Relaxed structures from a DFT study of CF2 adsorbed on Si(111), with one OH on each top Si atom

They can include metastable forms and reference structures, such as a clean host or a free molecule. Learned potentials proposed many of the starting structures, and made any amorphous part.

A slab (CF2H18O9Si54), relaxed in r2SCAN+rVV10 with the first 27 atoms held:
84
Lattice="11.531 0 0 -5.7655 9.9862 0 0 0 28" pbc="T T F"
H 1.922 1.11 5
H 5.765 1.11 5
H 9.609 1.11 5
H 0 4.439 5
H 3.844 4.439 5
H 7.687 4.439 5
H -1.922 7.768 5
H 1.922 7.768 5
H 5.765 7.768 5
Si 1.922 1.11 6.495
Si 5.766 1.11 6.495
Si 9.609 1.11 6.495
Si 0 4.438 6.495
Si 3.844 4.438 6.495
Si 7.687 4.438 6.495
Si -1.922 7.767 6.495
Si 1.922 7.767 6.495
Si 5.766 7.767 6.495
Si 0 0 7.28
Si 3.844 0 7.28
Si 7.687 0 7.28
Si -1.922 3.329 7.28
Si 1.922 3.329 7.28
Si 5.766 3.329 7.28
Si -3.844 6.657 7.28
Si 0 6.657 7.28
Si 3.844 6.657 7.28
Si 3.851 0.009 9.633
Si 11.527 0.004 9.626
Si -1.914 3.329 9.631
Si 1.924 3.321 9.63
Si 5.761 3.328 9.632
Si -3.841 6.651 9.621
Si -0.009 6.665 9.628
Si 3.844 6.661 9.625
Si 1.92 9.985 9.629
Si 0.005 2.217 10.432
Si 3.844 2.224 10.448
Si 7.691 2.22 10.402
Si -1.923 5.546 10.423
Si 1.916 5.547 10.382
Si 5.766 5.55 10.407
Si -3.842 8.874 10.374
Si 0.002 8.879 10.434
Si 3.843 8.878 10.416
Si 7.7 2.192 12.749
Si 1.901 5.521 12.722
Si -3.841 8.843 12.707
Si 0.02 2.183 12.794
Si 3.845 2.198 12.82
Si -1.926 5.521 12.783
Si 5.766 5.529 12.759
Si -0.001 8.855 12.799
Si 3.847 8.851 12.771
Si 9.616 1.078 13.548
Si 0 4.404 13.547
Si 3.825 4.444 13.52
Si 7.676 4.396 13.54
Si -1.941 7.742 13.541
Si 1.931 7.717 13.534
Si 5.784 7.744 13.529
Si 1.934 1.031 13.566
Si 5.791 1.091 13.564
O 1.947 0.775 15.205
O 5.843 1.017 15.231
O 9.597 0.971 15.214
O 7.636 4.246 15.205
O 0.021 4.327 15.214
O 3.798 4.518 15.205
O 1.978 7.508 15.197
O -2.009 7.675 15.208
O 5.832 7.667 15.196
H 3.569 5.394 15.547
H -2.217 8.515 15.633
H 5.979 8.514 15.633
H 6.112 1.832 15.669
H 9.711 1.806 15.681
H 7.564 5.076 15.69
H 0.028 5.177 15.668
H 2.017 8.32 15.713
H 2.239 1.542 15.755
C 2.987 2.94 16.836
F 4.175 2.872 17.368
F 2.371 3.893 17.476

A slab (CF2H18O9Si54), relaxed in r2SCAN+rVV10 with the first 27 atoms held:
84
Lattice="11.531 0 0 -5.7655 9.9862 0 0 0 28" pbc="T T F"
H 1.922 1.11 5
H 5.765 1.11 5
H 9.609 1.11 5
H 0 4.439 5
H 3.844 4.439 5
H 7.687 4.439 5
H -1.922 7.768 5
H 1.922 7.768 5
H 5.765 7.768 5
Si 1.922 1.11 6.495
Si 5.766 1.11 6.495
Si 9.609 1.11 6.495
Si 0 4.438 6.495
Si 3.844 4.438 6.495
Si 7.687 4.438 6.495
Si -1.922 7.767 6.495
Si 1.922 7.767 6.495
Si 5.766 7.767 6.495
Si 0 0 7.28
Si 3.844 0 7.28
Si 7.687 0 7.28
Si -1.922 3.329 7.28
Si 1.922 3.329 7.28
Si 5.766 3.329 7.28
Si -3.844 6.657 7.28
Si 0 6.657 7.28
Si 3.844 6.657 7.28
Si 3.837 0.009 9.633
Si 7.692 0.004 9.626
Si 1.927 3.328 9.632
Si 5.765 3.321 9.63
Si 9.602 3.328 9.631
Si -3.834 6.665 9.628
Si -0.001 6.651 9.621
Si 3.844 6.661 9.625
Si -5.763 9.984 9.629
Si -0.001 2.22 10.402
Si 3.846 2.224 10.448
Si 7.684 2.217 10.433
Si -1.919 5.546 10.423
Si 1.924 5.55 10.408
Si 5.774 5.547 10.382
Si -3.843 8.879 10.435
Si -0.001 8.873 10.373
Si 3.846 8.878 10.415
Si -0.01 2.191 12.748
Si 5.788 5.52 12.72
Si -0.002 8.843 12.706
Si 3.845 2.198 12.82
Si 7.67 2.183 12.795
Si -1.915 5.52 12.783
Si 1.924 5.529 12.761
Si -3.842 8.854 12.8
Si 3.841 8.85 12.77
Si 9.607 1.077 13.548
Si 0.014 4.395 13.54
Si 3.866 4.444 13.521
Si 7.69 4.404 13.547
Si -1.901 7.741 13.541
Si 1.905 7.745 13.529
Si 5.758 7.716 13.533
Si 5.757 1.03 13.566
Si 1.9 1.091 13.563
O 5.744 0.771 15.204
O 1.848 1.018 15.23
O 9.628 0.968 15.214
O 0.054 4.243 15.206
O 7.671 4.328 15.214
O 3.899 4.521 15.206
O 5.705 7.505 15.196
O -1.833 7.673 15.208
O 1.855 7.672 15.197
H 4.15 5.392 15.544
H -1.62 8.512 15.633
H 1.711 8.521 15.631
H 1.586 1.836 15.668
H 9.532 1.805 15.682
H 0.136 5.072 15.691
H 7.683 5.178 15.668
H 5.66 8.316 15.714
H 5.454 1.539 15.755
C 4.713 2.941 16.837
F 3.528 2.879 17.377
F 5.338 3.892 17.47

A slab (CF2H18O9Si54), relaxed in r2SCAN+rVV10 with the first 27 atoms held:
84
Lattice="11.531 0 0 -5.7655 9.9862 0 0 0 28" pbc="T T F"
H 1.922 1.11 5
H 5.765 1.11 5
H 9.609 1.11 5
H 0 4.439 5
H 3.844 4.439 5
H 7.687 4.439 5
H -1.922 7.768 5
H 1.922 7.768 5
H 5.765 7.768 5
Si 1.922 1.11 6.495
Si 5.766 1.11 6.495
Si 9.609 1.11 6.495
Si 0 4.438 6.495
Si 3.844 4.438 6.495
Si 7.687 4.438 6.495
Si -1.922 7.767 6.495
Si 1.922 7.767 6.495
Si 5.766 7.767 6.495
Si 0 0 7.28
Si 3.844 0 7.28
Si 7.687 0 7.28
Si -1.922 3.329 7.28
Si 1.922 3.329 7.28
Si 5.766 3.329 7.28
Si -3.844 6.657 7.28
Si 0 6.657 7.28
Si 3.844 6.657 7.28
Si 7.68 0 9.631
Si 1.923 3.332 9.625
Si 5.775 3.335 9.628
Si 9.607 3.322 9.621
Si 0.004 6.661 9.625
Si 3.846 6.655 9.629
Si 7.68 6.666 9.633
Si -5.761 9.985 9.632
Si -1.923 9.979 9.63
Si 0.001 2.221 10.405
Si 3.852 2.218 10.383
Si 7.69 2.217 10.425
Si -1.922 5.545 10.374
Si 1.924 5.549 10.416
Si 5.766 5.55 10.434
Si -3.842 8.881 10.448
Si -0.004 8.874 10.431
Si 3.842 8.877 10.402
Si 3.865 2.191 12.723
Si -1.924 5.513 12.706
Si 3.832 8.848 12.749
Si 0.001 2.199 12.757
Si 7.694 2.191 12.785
Si 1.919 5.521 12.771
Si 5.768 5.526 12.798
Si -0.019 8.839 12.793
Si -3.845 8.854 12.82
Si 1.942 1.115 13.52
Si 5.768 1.074 13.548
Si 9.624 1.066 13.54
Si -0.017 4.414 13.528
Si 3.837 4.388 13.534
Si 7.708 4.413 13.542
Si 1.917 7.735 13.548
Si -1.932 7.687 13.566
Si 5.741 7.747 13.563
O 9.671 0.915 15.205
O 5.749 0.991 15.215
O 1.967 1.192 15.205
O 3.79 4.181 15.197
O -0.066 4.333 15.195
O 7.776 4.349 15.209
O -1.945 7.43 15.204
O 1.934 7.629 15.214
O 5.686 7.674 15.23
H 2.205 2.065 15.545
H -0.202 5.181 15.635
H 7.991 5.189 15.632
H 9.768 1.743 15.689
H 5.758 1.839 15.672
H 3.759 4.994 15.713
H 1.817 8.464 15.68
H 5.415 8.489 15.667
H -2.237 8.197 15.755
C -2.99 9.594 16.836
F -4.178 9.527 17.368
F 3.392 0.56 17.476

A slab (CF2H18O9Si54), relaxed in r2SCAN+rVV10 with the first 27 atoms held:
84
Lattice="11.531 0 0 -5.7655 9.9862 0 0 0 28" pbc="T T F"
H 1.922 1.11 5
H 5.765 1.11 5
H 9.609 1.11 5
H 0 4.439 5
H 3.844 4.439 5
H 7.687 4.439 5
H -1.922 7.768 5
H 1.922 7.768 5
H 5.765 7.768 5
Si 1.922 1.11 6.495
Si 5.766 1.11 6.495
Si 9.609 1.11 6.495
Si 0 4.438 6.495
Si 3.844 4.438 6.495
Si 7.687 4.438 6.495
Si -1.922 7.767 6.495
Si 1.922 7.767 6.495
Si 5.766 7.767 6.495
Si 0 0 7.28
Si 3.844 0 7.28
Si 7.687 0 7.28
Si -1.922 3.329 7.28
Si 1.922 3.329 7.28
Si 5.766 3.329 7.28
Si -3.844 6.657 7.28
Si 0 6.657 7.28
Si 3.844 6.657 7.28
Si 0.001 0.004 9.625
Si 3.853 0.007 9.628
Si -1.917 3.333 9.625
Si 1.925 3.327 9.629
Si 5.759 3.338 9.632
Si -0.007 6.657 9.632
Si 3.849 6.656 9.632
Si 7.686 6.65 9.63
Si 1.92 9.979 9.621
Si 0.003 2.22 10.416
Si 3.845 2.221 10.433
Si 7.688 2.216 10.372
Si -1.926 5.545 10.433
Si 1.92 5.549 10.402
Si 5.767 5.553 10.447
Si -3.836 8.876 10.383
Si 0.002 8.875 10.425
Si 3.845 8.878 10.407
Si 7.687 2.185 12.704
Si 1.911 5.52 12.749
Si -3.823 8.85 12.723
Si -0.001 2.193 12.771
Si 3.848 2.197 12.797
Si -1.94 5.511 12.796
Si 5.765 5.526 12.819
Si 0.005 8.849 12.785
Si 3.844 8.857 12.759
Si 1.918 1.06 13.533
Si 5.789 1.085 13.541
Si 9.594 1.087 13.528
Si -0.004 4.407 13.548
Si -1.921 7.733 13.548
Si 1.935 7.724 13.54
Si 5.785 7.771 13.521
Si 3.82 4.419 13.562
Si 7.677 4.358 13.565
O 1.875 0.855 15.197
O 5.861 1.026 15.208
O 9.545 1.009 15.195
O 7.659 4.096 15.203
O 0.016 4.299 15.214
O 3.766 4.343 15.229
O 1.976 7.572 15.205
O -1.943 7.655 15.215
O 5.81 7.843 15.206
H 6.035 8.719 15.55
H 6.09 1.865 15.625
H 9.413 1.858 15.633
H 1.853 1.669 15.712
H -0.084 5.135 15.682
H 3.502 5.16 15.667
H 2.052 8.402 15.691
H -1.951 8.504 15.67
H 7.37 4.863 15.755
C 6.627 6.264 16.839
F 5.441 6.197 17.374
F 7.245 7.218 17.474

A slab (CF2H18O9Si54), relaxed in r2SCAN+rVV10 with the first 27 atoms held:
84
Lattice="11.531 0 0 -5.7655 9.9862 0 0 0 28" pbc="T T F"
H 1.922 1.11 5
H 5.765 1.11 5
H 9.609 1.11 5
H 0 4.439 5
H 3.844 4.439 5
H 7.687 4.439 5
H -1.922 7.768 5
H 1.922 7.768 5
H 5.765 7.768 5
Si 1.922 1.11 6.495
Si 5.766 1.11 6.495
Si 9.609 1.11 6.495
Si 0 4.438 6.495
Si 3.844 4.438 6.495
Si 7.687 4.438 6.495
Si -1.922 7.767 6.495
Si 1.922 7.767 6.495
Si 5.766 7.767 6.495
Si 0 0 7.28
Si 3.844 0 7.28
Si 7.687 0 7.28
Si -1.922 3.329 7.28
Si 1.922 3.329 7.28
Si 5.766 3.329 7.28
Si -3.844 6.657 7.28
Si 0 6.657 7.28
Si 3.844 6.657 7.28
Si 3.829 0.006 9.625
Si 7.667 0.004 9.614
Si -1.91 3.316 9.63
Si 1.929 3.319 9.62
Si 3.897 6.635 9.635
Si -0.009 6.664 9.61
Si -5.762 9.985 9.621
Si 5.777 3.351 9.655
Si 7.682 6.648 9.655
Si 1.933 5.558 10.319
Si 3.83 8.87 10.337
Si 0.013 2.211 10.421
Si 3.857 2.226 10.414
Si 7.694 2.219 10.418
Si -1.915 5.534 10.407
Si -3.85 8.872 10.423
Si -0.02 8.88 10.394
Si 5.804 5.538 10.587
Si 1.912 5.612 12.627
Si -0.055 8.896 12.738
Si 3.778 8.874 12.651
Si 7.685 2.148 12.767
Si -0.005 2.216 12.776
Si 3.829 2.254 12.764
Si -1.856 5.567 12.753
Si -3.89 8.878 12.775
Si 5.603 5.673 13.038
Si 9.606 1.03 13.493
Si 0.088 4.476 13.451
Si 1.874 7.795 13.494
Si 1.925 1.117 13.55
Si 5.719 1.115 13.561
Si 3.673 4.461 13.569
Si -1.959 7.782 13.555
Si 5.649 7.938 13.622
Si 8.331 4.061 13.904
C 6.811 5.006 14.443
O 9.604 0.788 15.142
O 0.144 4.594 15.134
O 5.595 1.086 15.219
O 1.88 1.187 15.21
O 3.221 4.457 15.18
F 7.214 6.103 15.227
O -1.858 7.847 15.214
O 1.932 7.824 15.153
O 5.524 8.221 15.246
O 9.12 3.566 15.285
F 6.042 4.237 15.331
H -1.552 3.98 15.492
H 0.995 4.311 15.505
H 4.979 8.986 15.484
H 9.482 1.623 15.622
H 1.38 7.174 15.601
H 6.174 0.465 15.674
H 2.646 0.818 15.664
H -2.585 7.413 15.676
H 3.923 4.233 15.799

A slab (H18O9Si54), relaxed in r2SCAN+rVV10 with the first 27 atoms held:
81
Lattice="11.531 0 0 -5.7655 9.9862 0 0 0 28" pbc="T T F"
H 1.922 1.11 5
H 5.765 1.11 5
H 9.609 1.11 5
H 0 4.439 5
H 3.844 4.439 5
H 7.687 4.439 5
H -1.922 7.768 5
H 1.922 7.768 5
H 5.765 7.768 5
Si 1.922 1.11 6.495
Si 5.766 1.11 6.495
Si 9.609 1.11 6.495
Si 0 4.438 6.495
Si 3.844 4.438 6.495
Si 7.687 4.438 6.495
Si -1.922 7.767 6.495
Si 1.922 7.767 6.495
Si 5.766 7.767 6.495
Si 0 0 7.28
Si 3.844 0 7.28
Si 7.687 0 7.28
Si -1.922 3.329 7.28
Si 1.922 3.329 7.28
Si 5.766 3.329 7.28
Si -3.844 6.657 7.28
Si 0 6.657 7.28
Si 3.844 6.657 7.28
Si 7.682 0.002 9.632
Si -1.917 3.324 9.635
Si 1.919 3.327 9.623
Si 5.775 3.336 9.626
Si -3.841 6.652 9.634
Si 0.002 6.655 9.627
Si 3.849 6.66 9.63
Si -1.924 9.977 9.619
Si 5.759 9.984 9.63
Si 0.006 2.212 10.426
Si 3.851 2.216 10.369
Si 7.688 2.22 10.428
Si -1.914 5.543 10.422
Si 1.928 5.546 10.403
Si 5.767 5.55 10.433
Si -3.849 8.875 10.405
Si -0.005 8.873 10.41
Si 3.836 8.877 10.425
Si 3.85 2.23 12.702
Si 0.015 2.207 12.786
Si 7.684 2.211 12.79
Si -1.913 5.536 12.78
Si 5.77 5.549 12.796
Si 1.925 5.552 12.752
Si -3.862 8.875 12.754
Si -0.022 8.868 12.762
Si 3.827 8.872 12.784
Si 1.966 1.107 13.531
Si 5.735 1.107 13.523
Si 0.019 4.434 13.546
Si 3.833 4.428 13.532
Si -1.952 7.756 13.54
Si 9.614 1.101 13.557
Si 7.697 4.429 13.563
Si 1.9 7.767 13.551
Si 5.751 7.771 13.564
O 9.617 0.996 15.225
O 2.07 1.096 15.203
O 5.547 1.163 15.188
O 3.69 4.362 15.197
O 7.718 4.356 15.232
O 0.011 4.481 15.219
O -2.001 7.666 15.209
O 5.774 7.721 15.228
O 1.923 7.816 15.217
H 2.875 1.496 15.55
H 0.799 4.109 15.631
H -2.398 8.427 15.646
H 6.256 0.758 15.698
H 9.69 1.836 15.69
H 4.515 4.267 15.684
H 8.011 5.163 15.67
H 1.288 7.238 15.654
H 5.303 8.431 15.677
